r2SCAN-L gives rhombohedral AuCs2F (space group #166) an electron effective mass of 0.47 m_e.
DFT (LDA) predicts that NaKS (space group F-43m) has an electron effective mass of 0.31 m_e.
DFT-HSE06 predicts that hexagonal NiO3Sr (space group #186) has a lowest optical phonon at the zone centre (negative if imaginary) of 83.60 cm⁻¹.
DFT-HSE06 gives tetragonal Au3MnS4 (space group #121) (remark: doubtful) a volume of 22.0 Å³/atom.
HSE12 gives tetragonal Cl5Fr2OW (space group #107) ((001) plane strained biaxially by +1%) a volume of 32.9 Å³/atom.
HLE17 gives cubic AlMg2NbO6 (space group #225) an electron effective mass of 0.39 m_e.
DFT-HSE06 gives orthorhombic Au2BrCs3 (space group #71) (pressure: 1 GPa) a volume of 46.5 Å³/atom.
DFT-r2SCAN gives WCrB2 (space group Amm2) a density of states within about 0.2 eV of the Fermi level of 0.502 states/eV per atom and a mean Fermi velocity of 4.576 10⁵ m/s.
DFT-HSE06 predicts that Zn2GeSiP4 (space group I-42m) has an electron effective mass of 0.20 m_e.
PET-OMat-S (machine-learned potential) gives NiCuGa (space group Amm2) a shear modulus (Hill average) of 44.45 GPa, a Young's modulus (Hill average) of 117.3 GPa, a Poisson's ratio (Hill average) of 0.320, a longitudinal speed of sound in a polycrystal of 4.773 km/s, a transverse speed of sound in a polycrystal of 2.458 km/s and an elastic Debye temperature of 336.5 K.
optB88-vdW predicts that NiTaP2 (space group P63/mmc) has a volume of 14.4 Å³/atom.
DFT-HSE06 predicts that orthorhombic CNb (space group #63) (remark: without LO-TO splitting) has a highest zone-center phonon of 606 cm-1.
DFT-PBEsol gives Mn3ZnC (space group Pm-3m) (+2.4% biaxial strain in the (110) plane, other dimensions held) (remark: doubtful) an energy relative to the unstrained cell of 8.468 meV/atom.
DFT-PBEsol predicts that zinc blende BeSe has a highest zone-centre vibration of the computed cell of 611.0 cm⁻¹.
optB88-vdW predicts that tetragonal CoNi2 (space group #139) ((001) plane strained biaxially by +1%) has a density of states within about 0.2 eV of the Fermi level of 1.080 states/eV per atom, a mean Fermi velocity of 3.146 10⁵ m/s, a spin polarisation near the Fermi level of -70.95 %, a largest spin moment on one atom of 1.691 μB, an energy relative to the unstrained cell of 1.843 meV/atom and a mean in-plane stress, positive in tension of 2.698 GPa.
DFT-PBEsol gives Hf3TiRh2 (space group P4/mmm) a density of states within about 0.2 eV of the Fermi level of 0.891 states/eV per atom, a shear modulus (Hill average) of 59.66 GPa, a Young's modulus (Hill average) of 159.1 GPa, an elastic constant C11 of 233.1 GPa, an elastic constant C12 of 139.8 GPa and an elastic constant C13 of 119.2 GPa.
DFT-PBEsol predicts that tetragonal AlMg3Ti4 (space group #123) (in the Mg3Sc4Al lattice) (remark: doubtful: two programs disagree under PBEsol) has a largest spin moment on one atom of 0.865 μB.
DFT-HSE06 predicts that tetragonal HgNaSbTe4 (space group #82) has a calculated smallest direct gap of 1.601 eV, a shear modulus (Hill average) of 3.59 GPa, a Young's modulus (Hill average) of 9.74 GPa, an elastic constant C11 of 17.68 GPa, an elastic constant C12 of 6.92 GPa and an elastic constant C13 of 9.78 GPa.
DFT-HSE06 predicts that monoclinic BiKSSe (space group #8) (remark: doubtful: this method may have relaxed the cell to another structure than the given one) has a volume of 33.7 Å³/atom.
DFT-r2SCAN predicts that Ta6NiPt (space group Pm-3) (remark: without LO-TO splitting) has a highest zone-center phonon of 271 cm-1.
HSEsol predicts that orthorhombic CoTiW2 (space group #44) has a calculated band gap of 0.00 eV.
MACE-MPA-0 (machine-learned potential) gives tetragonal AuHfTi (space group #129) a formation energy of -0.38 eV/atom.
DFT-r2SCAN gives tetragonal CdPbSb4Sn2 (space group #82) ((001) plane strained biaxially by +0.8%) (remark: without LO-TO splitting) a highest zone-center phonon of 169 cm-1.
In the lab, Si (Fd-3m) shows a smallest direct gap of 3.3 eV (approximate direct optical transition threshold). DFT-HSE06 predicts that hexagonal diamond Si has a calculated smallest direct gap of 1.718 eV.
HSEsol predicts that trigonal S5SeSn3 (space group #157) ((0001) plane strained biaxially by +1.5%, remaining dimensions unchanged) has a calculated smallest direct gap of 2.151 eV.
revM06 predicts that monoclinic GaIn3S3Te (space group #6) ((001) plane strained biaxially by +1.5%) has a calculated band gap of 3.21 eV.
Stillinger-Weber (force field) gives rhombohedral STe4Zn5 (space group #160) a volume of 26.5 Å³/atom.
As measured, Al0.5In0.5P (alloy, F-43m) has a smallest direct gap of 2.61 eV (film, 6e+17 carriers per cm³, p-type cladding layer in laser structure, photoreflectance). evGW0@r2SCAN gives rhombohedral AlInP2 (space group #160) a calculated band gap of 2.05 eV.
DFT-HSE06 predicts that monoclinic GaInV10 (space group #12) has a volume of 13.8 Å³/atom.
SevenNet-0 (machine-learned potential) predicts that tetragonal Cu4MgP2 (space group #136) ((001) plane strained biaxially by -0.8%) has a volume of 13.4 Å³/atom.
DFT-PBEsol gives tetragonal AlBiCa2O6 (space group #87) a formation energy of -2.35 eV/atom.
SevenNet-0 (machine-learned potential) gives hexagonal MnCoGe (space group P63/mmc) (+1.5% uniaxial strain along [11-20]) (remark: without LO-TO splitting) a highest zone-center phonon of 251 cm-1.